Calculated properties

| Compound | Case | Functional | I 5p share of the extra electron's orbital in the relaxed anion [%] | C 2p share of the extra electron's orbital in the relaxed anion [%] | C 2s share of the extra electron's orbital in the relaxed anion [%] | Cl 3p share of the extra electron's orbital in the relaxed anion [%] | Root-mean-square radius of the extra electron's orbital in the relaxed anion [Å] |
|---|---|---|---|---|---|---|---|
| gaseous CCl2I2 | name: dichlorodiiodomethane | ωB97M-V//ωB97X-D3(BJ) | 58 | 17 | 12 | 8 | 2.3 |